First-principles data

Task: estimate the r2SCAN+rVV10 result for Ba$_5$As$_2$OSe (space group Cmc2$_1$).
Answer: number of 2p electrons per oxygen atom in filled states 5.2, oxygen 2p band centre (filled states only, valence band top at zero) -2.96 eV, number of 4p electrons per selenium atom in filled states 5.3 and selenium 4p band centre (filled states only, valence band top at zero) -2.61 eV

Q: What does r2SCAN+rVV10 give for C$_{17}$H$_9$Cl$_2$NO$_3$Pb (space group P$\bar{1}$)?
A: The number of 3p electrons per chlorine atom in filled states is 5.5 and the chlorine 3p band centre (filled states only, valence band top at zero) is -1.46 eV.

Q: What does r2SCAN meta-GGA give for Ta$_2$Nb$_3$Mo$_2$ (space group R$\bar{3}$m)?
A: The number of 5d electrons per tantalum atom in filled states is 3.9, the barycentre of the filled part of the Ta 5d band referenced to the Fermi energy is -1.89 eV, the number of 4d electrons per niobium atom in filled states is 4.2, the barycentre of the filled part of the Nb 4d band referenced to the Fermi energy is -1.85 eV, the number of 4d electrons per molybdenum atom in filled states is 5.3 and the barycentre of the filled part of the Mo 4d band referenced to the Fermi energy is -1.92 eV.

Q: What does r2SCAN+U give for W$_4$O$_4$(PO$_4$)$_5$ (space group Cc)?
A: The number of 5d electrons per tungsten atom in filled states is 3.1, the tungsten 5d band centre (filled states only, valence band top at zero) is -5.80 eV, the number of 3p electrons per phosphorus atom in filled states is 1.0, the phosphorus 3p band centre (filled states only, valence band top at zero) is -7.14 eV, the number of 2p electrons per oxygen atom in filled states is 4.9 and the oxygen 2p band centre (filled states only, valence band top at zero) is -4.65 eV.